Within rev-vdW-DF2//r2SCAN+rVV10, the etch step (*Si)SiHF2 + H2O(g) → *SiH + SiHF2(OH)(g) (H2O breaking the last Si-Si back bond) on Si(111):H (1 H per top Si) (simulation box with 1.15 nm² in-plane area) (remark: r2SCAN+rVV10 missed its lab check on barriers) is found to have an activation energy Ea with respect to the adsorbed reactant state of 1.24 eV, a relative TS energy (separated reactants = 0) of 1.04 eV, an E(TS) − E(adsorbed products) of 2.07 eV and an effective activation energy Ea,eff (largest rise from any state to any subsequent state, desorption included) of 1.24 eV.
The etch step (*O)3Si(CH3) + HCl(g) → (*O)3SiCl + CH4(g) (HCl replacing CH3) on α-cristobalite SiO2(101) with 4.9 Si-CH3 per nm² (simulation box with 1.63 nm² in-plane area) was studied in HSE06-D3(BJ)//r2SCAN+rVV10 (remark: r2SCAN+rVV10 missed its lab check on barriers), where its activation energy Ea with respect to the adsorbed reactant state equals 2.03 eV, its relative TS energy (separated reactants = 0) equals 1.69 eV, its E(TS) − E(adsorbed products) equals 2.85 eV and its effective activation energy Ea,eff (largest rise from any state to any subsequent state, desorption included) equals 2.03 eV.
Within RPBE//r2SCAN+rVV10, the reaction O-H* + O-HfBr3* → (O)2HfBr2* + HBr (later ligand exchange; following O-H* + HfBr4 → O-HfBr3* + HBr; the grafted Hf is bonded to two O and one OH of the surface) on hydroxylated (-111) surface of monoclinic HfO2, bearing 2.3 terminal and 2.3 bridging OH groups per square nanometre (slab model with a 1.31 nm² lateral cell) (remark: r2SCAN+rVV10 missed its lab check on barriers; a lower path may exist; other bonds change too; the saddle may be that of another motion) is found to have a ΔE‡ of 1.50 eV, a reverse activation barrier measured from the adsorbed final state of 0.08 eV and an Ea,overall incl. desorption (largest energy increase from any state to a later one) of 1.50 eV.
The reaction P(SiH3)3(g) + Cl* → P(SiH3)2* + SiH3Cl(g) (exchange with a surface group; the two bonds swap partners) at a surface Ge atom next to Si on (2×1) phase of Cl-covered Si(001) (slab model with a 2.36 nm² lateral cell) was studied in RPBE//r2SCAN+rVV10 (remark: not checked against measurements), where its energy barrier measured from the adsorbed state equals 2.34 eV, its saddle-point energy relative to the separated reactants equals 2.56 eV and its reverse activation barrier measured from the adsorbed final state equals 0.59 eV.